r²SCAN+rVV10 gives one He atom in amorphous GeSe network (at one cell's bottleneck, in a ring of 11 Ge and 8 Se atoms, centred 2.29 Å from the nearest atom of the undisturbed glass, closest contact He to Ge 2.53 Å) (remark: not checked against measurements; a learned potential made the glass) a barrier to permeation (highest point of the easiest path through the glass, relative to the free gas) of 0.74 eV, a barrier to diffusion (highest point of the easiest path through the glass, relative to the lowest site) of 0.67 eV and a zero-point correction to the barrier to permeation of 0.05 eV.

rev-vdW-DF2 on r²SCAN+rVV10 geometries predicts that one H2O molecule in amorphous MgSiO₃ network (at one cell's bottleneck, in a ring of 2 Mg, 5 Si and 7 O atoms, centred 1.65 Å from the nearest atom of the undisturbed glass, closest contact H to O 1.65 Å) (remark: not checked against measurements; a learned potential made the glass; for the intact gas, which may also react with the glass; a lower path may be missing) has a barrier to permeation (highest point of the easiest path through the glass, relative to the free gas) of 0.62 eV and a barrier to diffusion (highest point of the easiest path through the glass, relative to the lowest site) of 1.93 eV.

rev-vdW-DF2 on r²SCAN+rVV10 geometries gives one CO2 molecule in amorphous Si₃₀B₈O₇₂ (borosilicate glass, 4 B : 15 Si) (at one cell's bottleneck, in a ring of 7 Si, 3 B and 10 O atoms, centred 2.44 Å from the nearest atom of the undisturbed glass, closest contact C to O 2.69 Å) (remark: not checked against measurements; the glass is a bond-switching model) a barrier to permeation (highest point of the easiest path through the glass, relative to the free gas) of 0.33 eV and a barrier to diffusion (highest point of the easiest path through the glass, relative to the lowest site) of 0.72 eV.

PBE0-D3(BJ) on r²SCAN+rVV10 geometries predicts that one HF molecule in organosilicate glass (SiCOH) with CH2 as a quarter of its bridges (modelled as Si32C16O48H32) (at one cell's bottleneck, in a ring of 8 Si, 2 C and 6 O atoms, centred 2.17 Å from the nearest atom of the undisturbed glass, closest contact H to O 1.57 Å) (remark: not checked against measurements; the glass is a bond-switching model) has a barrier to permeation (highest point of the easiest path through the glass, relative to the free gas) of 0.10 eV and a barrier to diffusion (highest point of the easiest path through the glass, relative to the lowest site) of 0.56 eV.

r²SCAN on r²SCAN+rVV10 geometries predicts that one NO molecule in organosilica glass (SiCOH) with equimolar CH3 and Si (model composition Si₂₂C₂₂O₃₃H₆₆) (at the bottleneck in one periodic cell, closest contact 2.39 Å between O of the gas and H of the glass, opening centred 2.22 Å from the nearest atom of the undisturbed structure) (remark: not checked against measurements; the glass is a bond-switching model; the search can miss sites where the gas takes an electron or reacts; the gas only turns or shifts at the saddle; the barrier is only a lower bound for its path; a lower path may be missing) has a barrier to permeation (highest point of the easiest path through the glass, relative to the free gas) of 0.29 eV and a barrier to diffusion (highest point of the easiest path through the glass, relative to the lowest site) of 0.37 eV.

r²SCAN+rVV10 predicts that one H2O molecule in amorphous As₂Se₃ network (at the bottleneck in one periodic cell, closest contact 2.66 Å between H of the gas and Se of the glass, opening centred 2.43 Å from the nearest atom of the undisturbed structure) (remark: not checked against measurements; a learned potential made the glass; a lower path may be missing) has a barrier to permeation (highest point of the easiest path through the glass, relative to the free gas) of 0.06 eV, a barrier to diffusion (highest point of the easiest path through the glass, relative to the lowest site) of 0.71 eV and a zero-point correction to the barrier to permeation of 0.06 eV.

r²SCAN on r²SCAN+rVV10 geometries predicts that one Xe atom in amorphous SiO2 of ordinary density, built by bond switching (at one cell's bottleneck, in a ring of 7 Si and 7 O atoms, centred 2.25 Å from the nearest atom of the undisturbed glass, closest contact Xe to O 2.77 Å) (remark: not checked against measurements; the glass is a bond-switching model) has a barrier to permeation (highest point of the easiest path through the glass, relative to the free gas) of 2.92 eV and a barrier to diffusion (highest point of the easiest path through the glass, relative to the lowest site) of 2.50 eV.

r²SCAN on r²SCAN+rVV10 geometries gives one Ar atom in amorphous Ga₂O₃ network (at one cell's bottleneck, in a ring of 5 Ga and 5 O atoms, centred 1.12 Å from the nearest atom of the undisturbed glass, closest contact Ar to O 2.57 Å) (remark: not checked against measurements; a learned potential made the glass; bonds of the glass change; a lower path may be missing) a barrier to permeation (highest point of the easiest path through the glass, relative to the free gas) of 4.39 eV and a barrier to diffusion (highest point of the easiest path through the glass, relative to the lowest site) of 2.62 eV.

rev-vdW-DF2 on r²SCAN+rVV10 geometries gives one Ne atom in amorphous La₂Si₂O₇ network (at one cell's bottleneck, in a ring of 3 La, 2 Si and 5 O atoms, centred 1.39 Å from the nearest atom of the undisturbed glass, closest contact Ne to O 2.40 Å) (remark: not checked against measurements; a learned potential made the glass; bonds of the glass change; the energy may include a settling of the glass; the top is approximate, as no saddle converged) a barrier to permeation (highest point of the easiest path through the glass, relative to the free gas) of 1.69 eV and a barrier to diffusion (highest point of the easiest path through the glass, relative to the lowest site) of 1.50 eV.

r²SCAN on r²SCAN+rVV10 geometries predicts that one Xe atom in amorphous TiSi₂O₆ network (at one cell's bottleneck, in a ring of 4 Ti, 4 Si and 8 O atoms, centred 1.75 Å from the nearest atom of the undisturbed glass, closest contact Xe to O 2.91 Å) (remark: not checked against measurements; a learned potential made the glass; bonds of the glass change) has a barrier to permeation (highest point of the easiest path through the glass, relative to the free gas) of 3.13 eV and a barrier to diffusion (highest point of the easiest path through the glass, relative to the lowest site) of 2.99 eV.

rev-vdW-DF2 on r²SCAN+rVV10 geometries gives one triplet O2 molecule in amorphous Y₂Si₂O₇ network (remark: not checked against measurements; a learned potential made the glass; the search can miss sites where the gas takes an electron or reacts; in some cells a lower path may be missing, or what the saddle joins is unconfirmed, or the barrier is only a lower bound for its path, or the gas is partly an ion, which semilocal DFT favours, or some of the gas's spin passes to the glass, or one of the path's saddles is unconfirmed, so the barrier may be too low, or the top is approximate, as no saddle converged) a barrier to permeation (highest point of the easiest path through the glass, relative to the free gas, median over 5 cells) of 2.69 eV and a barrier to diffusion (highest point of the easiest path through the glass, relative to the lowest site, median over 5 cells) of 2.33 eV.

rev-vdW-DF2 on r²SCAN+rVV10 geometries predicts that one triplet O2 molecule in amorphous Si₄₀O₇₀ (SiOₓ, x = 1.75) (at one cell's bottleneck, in a ring of 7 Si and 6 O atoms, centred 2.34 Å from the nearest atom of the undisturbed glass, closest contact O to O 2.63 Å) (remark: not checked against measurements; the glass is a bond-switching model; the search can miss sites where the gas takes an electron or reacts) has a barrier to permeation (highest point of the easiest path through the glass, relative to the free gas) of 0.34 eV and a barrier to diffusion (highest point of the easiest path through the glass, relative to the lowest site) of 0.57 eV.

PBE0-D3(BJ) on r²SCAN+rVV10 geometries predicts that one triplet O2 molecule in amorphous Sc2O3 (at one cell's bottleneck, in a ring of 4 Sc and 4 O atoms, centred 1.1 Å from the nearest atom of the undisturbed glass, closest contact O to Sc 2.21 Å) (remark: not checked against measurements; a learned potential made the glass; bonds of the glass change; the search can miss sites where the gas takes an electron or reacts; for the intact gas, which may also react with the glass; the gas is partly an ion, which semilocal DFT favours; some of the gas's spin passes to the glass; one of the path's saddles is unconfirmed, so the barrier may be too low; a lower path may be missing) has a barrier to permeation (highest point of the easiest path through the glass, relative to the free gas) of 3.83 eV and a barrier to diffusion (highest point of the easiest path through the glass, relative to the lowest site) of 2.70 eV.

PBE0-D3(BJ) on r²SCAN+rVV10 geometries gives one NH3 molecule in silicon-rich amorphous SiN:H containing 13 at.% hydrogen (modeled as Si₅₂N₅₆H₁₆) (at the limiting aperture of a single model cell, centered 1.57 Å from the closest atom of the undeformed glass, with a nearest contact of 1.31 Å from diffusant H to network H) (remark: not checked against measurements; the glass is a bond-switching model; bonds of the glass change; for the intact gas, which may also react with the glass; the gas only turns or shifts at the saddle; a lower path may be missing) a barrier to permeation (highest point of the easiest path through the glass, relative to the free gas) of 2.91 eV and a barrier to diffusion (highest point of the easiest path through the glass, relative to the lowest site) of 3.90 eV.

r²SCAN+rVV10 predicts that one CO molecule in amorphous GeS₂ network (remark: not checked against measurements; a learned potential made the glass; in some cells the barrier is only a lower bound for its path, or one of the path's saddles is unconfirmed, so the barrier may be too low) has a barrier to permeation (highest point of the easiest path through the glass, relative to the free gas, median over 5 cells) of 0.47 eV, a barrier to permeation with zero-point energy (highest point of the easiest path through the glass, relative to the free gas, median over 5 cells) of 0.50 eV, a barrier to diffusion (highest point of the easiest path through the glass, relative to the lowest site, median over 5 cells) of 0.73 eV and a barrier to diffusion with zero-point energy (highest point of the easiest path through the glass, relative to the lowest site, median over 5 cells) of 0.74 eV.

r²SCAN on r²SCAN+rVV10 geometries gives one N2 molecule in amorphous LaAlO3 (at one cell's bottleneck, in a ring of 2 Al, 2 La and 4 O atoms, centred 1.66 Å from the nearest atom of the undisturbed glass, closest contact N to O 2.46 Å) (remark: not checked against measurements; a learned potential made the glass; bonds of the glass change; a lower path may be missing) a barrier to permeation (highest point of the easiest path through the glass, relative to the free gas) of 3.62 eV and a barrier to diffusion (highest point of the easiest path through the glass, relative to the lowest site) of 2.25 eV.